DFT results

Compound & System & Functional & Result \\
\hline
zincblende ZnO with 4.17% of the anion sites occupied by S & stress-free, Zn48O46S2 cell & r2SCAN+rVV10 & mean atomic charge of Zn from Bader analysis 1.27 e; mean atomic charge of O from Bader analysis -1.28 e; mean atomic charge of S from Bader analysis -0.99 e \\
Zn-W co-doped Pbcn Hf$_{0.5}$Zr$_{0.5}$O$_2$ (3.12 cat.% Zn, 3.12 cat.% W) & stress-free, one quasi-random Hf15Zr15ZnWO64 cell & r2SCAN+rVV10 & mean atomic charge of Zn from Bader analysis 1.42 e; mean atomic charge of Hf from Bader analysis 2.73 e; mean atomic charge of Zr from Bader analysis 2.70 e; mean atomic charge of W from Bader analysis 3.18 e; mean atomic charge of O from Bader analysis -1.34 e \\
zinc blende ZnO with Ce on 2.08% of the cation sites and compensating vacancies on 2.08% of the cation sites & stress-free, one quasi-random Zn46CeO48 cell & r2SCAN+rVV10 & mean atomic charge of Zn from Bader analysis 1.28 e; mean atomic charge of Ce from Bader analysis 2.35 e; mean atomic charge of O from Bader analysis -1.28 e \\